Simulation summary

When Mg<sub>4</sub>CoO<sub>5</sub> [P-1] is calculated with HSE, the computed smallest direct gap is 4.47 eV.